First-principles data

zirconium titanium carbide Zr2TiC in P-6m2, substitutional N on the C site, sublattice concentration 1/8
functional: DFT (r2SCAN)
remark: doubtful: the average over energy may be far from the value at the Fermi level itself, and can even change the other way
density of states within about 0.4 eV of the Fermi energy: 0.778 states/eV per atom

intermetallic CaSc2Pd2 in P4/mbm, neutral H at an interstitial site, periodic cell with 30 atoms
functional: hybrid DFT (HSE06)
density of states within about 0.4 eV of the Fermi energy: 0.583 states/eV per atom

dhcp Al, neutral vacancy (site 1 of 2), periodic cell with 36 atoms
functional: r2SCAN+D3(BJ)
density of states within about 0.4 eV of the Fermi energy: 0.355 states/eV per atom

MgAuCu2 in I4/mmm, Pd substituting for Au, 20% Pd
functional: r2SCAN-L
density of states within about 0.4 eV of the Fermi energy: 0.299 states/eV per atom

calcium copper zinc germanide Ca2Cu3ZnGe4 in P-4m2, neutral Ca-on-Cu antisite (4-fold site), periodic cell with 30 atoms
functional: r2SCAN+D3(BJ)
density of states within about 0.4 eV of the Fermi energy: 0.300 states/eV per atom

MoGa5 in C2/c, Zn substituting for Ga (10-fold site), 1 in 30
functional: DFT (r2SCAN)
density of states within about 0.4 eV of the Fermi energy: 0.235 states/eV per atom

intermetallic AgZnIn in P3m1, neutral In-site vacancy, periodic cell with 27 atoms
functional: GAM
remark: doubtful
density of states within about 0.4 eV of the Fermi energy: 0.335 states/eV per atom

Ti4InGeN2 in P-6m2, C substituting for N, 1 in 8
functional: DFT-LDA
density of states within about 0.4 eV of the Fermi energy: 0.529 states/eV per atom

iron aluminum silicide Fe2Al3Si in Fd-3m, substitutional Ga on the Al site, sublattice concentration 1/12
functional: DFT (r2SCAN)
density of states within about 0.4 eV of the Fermi energy: 0.533 states/eV per atom

tantalum tungsten vanadium sulfide Ta2WVS8 in Pmm2, substitutional P on the S site (next to 1 Ta and 2 V), sublattice concentration 1/16
functional: v2-sregTM
density of states within about 0.4 eV of the Fermi energy: 0.445 states/eV per atom
spin polarisation near the Fermi level: 1.29 %
total magnetic moment per cell: 2.878 Bohr magnetons
highest spin moment of any atom: 1.003 Bohr magnetons

intermetallic Mg3Y4Sn in R-3m
functional: DFT-LDA
density of states within about 0.4 eV of the Fermi energy: 0.839 states/eV per atom

Cu10Zn8InSn in I4/mmm
functional: TM
density of states within about 0.4 eV of the Fermi energy: 0.227 states/eV per atom

intermetallic NbIn in I4/mmm, neutral Nb-site vacancy, periodic cell with 24 atoms
functional: r2SCAN+SOC
density of states within about 0.4 eV of the Fermi energy: 0.579 states/eV per atom

Mg3Y3IrAgCu in P3, neutral Cu-on-Mg antisite, periodic cell with 27 atoms
functional: DFT (r2SCAN)
density of states within about 0.4 eV of the Fermi energy: 0.706 states/eV per atom

strontium rhodium platinum nitride Sr2RhPtN in P4/mmm, substitutional O on the N site, doped with 25% oxygen
functional: vdW-DF3-opt1
density of states within about 0.4 eV of the Fermi energy: 0.364 states/eV per atom

Cu3Au-type Pt3In, substitutional Y on the In site, sublattice concentration 1/8
functional: DFT (PBEsol)
density of states within about 0.4 eV of the Fermi energy: 0.676 states/eV per atom

Pt2BiSb in P-6m2, neutral Pt interstitial, 32-atom cell
functional: DFT (r2SCAN)
density of states within about 0.4 eV of the Fermi energy: 0.482 states/eV per atom

Ta4AlC3 MAX phase, substitutional Pb on the Al site, doped with 25% lead
functional: r2SCAN+SOC
density of states within about 0.4 eV of the Fermi energy: 0.317 states/eV per atom

La6In2NO in Fm-3m, substitutional Sn on the In site, sublattice concentration 1/8
functional: HSEsol
remark: doubtful
density of states within about 0.4 eV of the Fermi energy: 0.397 states/eV per atom

palladium telluride Pd3Te8 in R-3, neutral Pd-site vacancy, periodic cell with 33 atoms
functional: rev-vdW-DF2
density of states within about 0.4 eV of the Fermi energy: 0.517 states/eV per atom

Ta2NbW5Ge2Si14 in P4mm, large pair separation
functional: mBEEF
density of states within about 0.4 eV of the Fermi energy: 0.227 states/eV per atom

intermetallic Zr2VCo3 in R-3m
functional: MS-PBEl
density of states within about 0.4 eV of the Fermi energy: 0.890 states/eV per atom

Ti4GaC2S in P-6m2, substitutional Hg on the Ga site, sublattice concentration 1/4
functional: DFT (PBEsol)
density of states within about 0.4 eV of the Fermi energy: 0.367 states/eV per atom

intermetallic ZrMnZn2Cu2 in Imm2
functional: DFT (r2SCAN)
density of states within about 0.4 eV of the Fermi energy: 0.563 states/eV per atom
spin polarisation near the Fermi level: -76.47 %
G_VRH: 60.55 GPa
VRH-averaged elastic modulus E: 156.2 GPa
highest Γ-point phonon frequency of the simulation cell: 316.2 1/cm
highest spin moment of any atom: 3.936 Bohr magnetons